First-principles data

aminated monoclinic HfO2(001), with 3.8 bridging NH2 and 3.8 bridging OH per nm², reaction O-H* + MoF6 → O-MoF5* + HF, 1.06 nm² cell, gas at 10 Pa by transition-state theory on HSE06-D3(BJ)//r2SCAN+rVV10 (remark: r2SCAN+rVV10 missed its lab check on sticking probabilities; a lower path may exist; the slab has a lower form) -> log10 of the reverse rate constant in s⁻¹ (250 °C) 9.8, log10 of the reaction probability per collision (250 °C) -0.7
amorphous SiO2 with 4.1 OH per 100 Å² of surface, dicarbonyl(methylcyclopentadienyl)(nitrosyl)molybdenum adsorbed on a full inhibitor layer of bis(dimethylamino)dimethylsilane (bound by SiMe2(NMe2)2 + H* → SiC4H12N* + C2H7N; 2.1 per nm²), 1.45 nm² slab cell, gas phase at 10 Pa by transition-state theory on r2SCAN+rVV10 (remark: not checked against measurements; one patch of a glass that a learned potential made; the slab has a lower form; with estimated vibrations) -> log10 of the equilibrium fractional coverage by the intact molecule, ignoring reactions (250 °C) -7.4
bare TiN(100) slab, tetrakis(tert-butoxo)hafnium adsorbed, 1.78 nm² periodic slab model by transition-state theory on rev-vdW-DF2//r2SCAN+rVV10 (remark: not checked against measurements) -> Arrhenius activation energy of molecular desorption (250 °C) 2.87 eV, log10 of the rate constant of molecular desorption in s⁻¹ (150 °C) -8.9, log10 of the rate constant of molecular desorption in s⁻¹ (250 °C) -2.3, log10 of the rate constant of molecular desorption in s⁻¹ (350 °C) 2.1, log10 of the rate constant of molecular desorption in s⁻¹ (450 °C) 5.3
pristine Ru(0001), reaction RuO4 → RuO3* + O* at a full inhibitor layer of benzenethiol (bound by PhSH → C6H5S* + ½ H2; 1.9 per nm²), less one molecule per cell,, 1.57 nm² slab cell, gas phase at 10 Pa by transition-state theory on r2SCAN+rVV10 (remark: not checked against measurements; from a constrained structure, not a true saddle; with estimated vibrations) -> log10 of the net rate per site in s⁻¹, ignoring competing reactions (150 °C) 4.3, log10 of the net rate per site in s⁻¹, ignoring competing reactions (250 °C) 4.3, log10 of the net rate per site in s⁻¹, ignoring competing reactions (350 °C) 4.2